At the r2SCAN level, AcTaO4 [Cmc21] (remark: without LO-TO splitting) shows a highest optical phonon frequency at Γ of 814 cm⁻¹. At the RPBE against the same structure relaxed again level, HfNiAs [R3m] (compare: structure) shows a RPBE energy relative to the lower-energy structure reported for its trial of 67 meV/atom. At the HSE06 level, SrMg$_2$N$_2$ [Pnma] shows a calculated smallest valence-to-conduction band separation at the same k-point of 3.15 eV, a mass per unit volume of 3.91 g/cc and an energy above the convex hull of competing phases of 47 meV/atom. At the r2SCAN+U+rVV10 level, Ni6Mo2Sb2O17 [R32] shows a modulus of elasticity in shear of 48 GPa and a Young's modulus (Y) of 123 GPa.